First-principles data

Cs3Cd2SnCl9 (space group P-3m1, No. 164) was studied in r²SCAN+rVV10, where its theoretical minimum direct band gap equals 2.84 eV and its theoretical electronic band gap E_g with SOC included equals 1.75 eV.
Within r2SCAN, Y2Pd3CuAl4 (space group P-4m2, No. 115) is found to have a mean atoms-in-molecules (AIM) charge on Y of 1.76 e, a mean atoms-in-molecules (AIM) charge on Pd of -2.67 e, a mean atoms-in-molecules (AIM) charge on Cu of -1.26 e and a mean atoms-in-molecules (AIM) charge on Al of 1.44 e.
Within r²SCAN+rVV10, MnPSe3 (space group C2/m) is found to have an effective mass of holes in a direction inclined at 7° to [101] of 0.83 m_e, an effective hole mass parallel to b of 1.1 m_e and an effective mass of holes in a direction inclined at 14° to [10−1] of 7.3 m_e.
HfMo3 (space group Immm, No. 71) was studied in r2SCAN, where its bandwidth of hyperbolic dispersion equals 0.00 eV and its average interband dielectric loss factor ε″ over the 800–2500 nm band equals 52.
Within r²SCAN+U, Ni2V4O9 (space group Cc, No. 9) is found to have a formation enthalpy of -2.14 eV per atom.
La8Au2Si (space group C2/m, No. 12) was studied in r2SCAN, where its C11 equals 58.1 GPa, its C12 equals 17.4 GPa, its C13 equals 25.3 GPa, its C22 equals 59.1 GPa, its C23 equals 32.8 GPa and its C33 equals 56.1 GPa.
Within r2SCAN, Ni2RhPdGe2 (space group P4mm, No. 99) is found to have a C11 of 237 GPa, a C12 of 177 GPa, a C13 of 156 GPa, a C33 of 321 GPa, a C44 of 65.7 GPa and a C66 of 106 GPa.
Nb2V3W2 (space group C2/m, No. 12) was studied in r2SCAN, where its Re(ε) at 633 nm equals -3.3 and its ε″(633 nm) equals 26.
Within r²SCAN+rVV10, KLiHg2Cl6 (space group R-3) is found to have a cell volume per atom of 27.8 Å^3/atom.
Sc4V2Ge3C3 (space group C2/c, No. 15) was studied in r2SCAN, where its avg. Bader vol. (Sc) equals 10.2 Å^3, its avg. Bader vol. (V) equals 9.7 Å^3, its avg. Bader vol. (Ge) equals 23.5 Å^3 and its avg. Bader vol. (C) equals 14.6 Å^3.
Within r2SCAN, Ti2MnNiPt2Al2 (space group P-4m2, No. 115) is found to have a theoretical electronic band gap E_g with SOC included of 0.00 eV.
Within r2SCAN, Ca5Rh3 (space group P63/mcm, No. 193) is found to have a R at λ = 450 nm of 45 %, a R at λ = 550 nm of 46 %, a R at λ = 633 nm of 52 % and a R at λ = 650 nm of 53 %.
Within r2SCAN, NbCoP (space group P21/m) is found to have a distance between the nearest cobalt and phosphorus atoms of 2.24 angstrom and a distance between the nearest niobium and phosphorus atoms of 2.41 angstrom.
Within r²SCAN+rVV10, TlAuCl5 (space group P-1, No. 2) is found to have an occupied Cl 3p band centre relative to the VBM of -1.95 eV.
RbKTi4(PO4)6 (space group R-3, No. 148) was studied in r2SCAN, where its formation enthalpy equals -2.79 eV per atom.
KCrAlH6 (space group P-6m2) was studied in r2SCAN, where its conduction-band density-of-states effective mass equals 1.7 m_e, its effective conduction band density of states (300 K) equals 5.3e+19 per cm³, its energy difference from the first conduction band to the next with the same spin equals 0.37 eV, its valence-band hole effective mass equals 0.59 m_e, its density of states effective mass of holes equals 1.7 m_e and its N_v at room temperature equals 5.5e+19 per cm³.
CaTi5O11 (space group Pnma, No. 62) was studied in r2SCAN, where its m_h* along c equals 2.2 m_e.
Within r2SCAN, SrRuGa (space group P4/nmm, No. 129) is found to have a bandwidth of hyperbolic dispersion of 0.00 eV and an average interband dielectric loss factor ε″ over the 800–2500 nm band of 9.4.
PbZn2F6 (space group P-31m, No. 162) was studied in r2SCAN, where its distance between the nearest zinc and fluorine atoms equals 2.03 angstrom and its distance between the nearest lead and fluorine atoms equals 2.48 angstrom.
Within r²SCAN+rVV10, AcMgGeI (space group R-3m, No. 166) is found to have an energy separation between the two highest valence bands of 0.00 eV.
Within r2SCAN, V3WMo3 (space group P21/m) is found to have a R at λ = 450 nm of 56 %, a R at λ = 550 nm of 59 %, a R at λ = 633 nm of 61 % and a R at λ = 650 nm of 61 %.
La2Ni4GaAs3 (space group P-4m2, No. 115) was studied in r2SCAN, where its bulk modulus equals 123 GPa.
LiBiF4 (space group I41/a, No. 88) was studied in r²SCAN shifted to the HSE06 gap + SOC, where its ordinary refractive index at 589 nm equals 1.74 and its refractive index n in the crystallographic c direction at λ = 589 nm equals 1.76.
Y3RuAg (space group C2/m) was studied in r2SCAN, where its R at λ = 450 nm equals 50 %, its R at λ = 550 nm equals 49 %, its R at λ = 633 nm equals 50 % and its R at λ = 650 nm equals 51 %.
Within r2SCAN, Na4ZnPd3O8 (space group C2/m, No. 12) is found to have a distance between the nearest palladium and oxygen atoms of 2.02 angstrom, a distance between the nearest zinc and oxygen atoms of 2.06 angstrom and a distance between the nearest sodium and oxygen atoms of 2.19 angstrom.
Within r²SCAN+rVV10, Cs2RbGaBr4 (space group Imma) is found to have an energy separation between the two highest valence bands of 0.02 eV.
LiPuOSe (space group P4/nmm, No. 129) was studied in r2SCAN, where its O NQCC (absolute value) equals 0.547 MHz, its O NQR frequency ν_NQR (highest line) equals 0.151 MHz, its V_zz at the Se nucleus equals -1.13 ×10²¹ V/m² and its asymmetry parameter of the electric field gradient at Se equals 0.60.
YScBr6 (space group C2, No. 5) was studied in r²SCAN+rVV10, where its CBM effective mass equals 2.40 m_e.
Within r²SCAN+rVV10, Sn3Te2S2 (space group C2/m, No. 12) is found to have a formation enthalpy of -0.33 eV per atom.
Sc3Mg (space group P63/mmc) was studied in r2SCAN, where its PDOS(E_F) of scandium 3d orbitals per eV per atom of Sc equals 1.36.
Within r2SCAN, Hf3V2Ga6 (space group Pmmn, No. 59) is found to have a V_zz at the V nucleus of 4.59 ×10²¹ V/m², an asymmetry parameter of the electric field gradient at V of 0.67, a V NQCC (absolute value) of 5.77 MHz and a V NQR frequency ν_NQR (highest line) of 1.18 MHz.
Within HSE06, Li5ReO6 (space group C2/m, No. 12) is found to have a theoretical band gap E_g of 3.62 eV.